| compound | case | theory | remark | isotropic part of the ²⁵Mg hyperfine tensor [MHz] | anisotropic ²⁵Mg hyperfine coupling constant b (A∥ = a + 2b) [MHz] |
|---|---|---|---|---|---|
| MgO | point defect Co_Mg, charge -1, spin 1, about Oh symmetry, nucleus: Mg with 6 O at 2.01 to 2.11 Å, 4.22 Å from the atom with the most spin, mean of 6 alike | PBEsol on HSE06 geometries | the isotropic part lacks core polarization | -1.48 | -0.14 |